At the r2SCAN+rVV10 level, Hg4SeS3 (space group P3221) shows a theoretical energy band gap of 1.48 eV.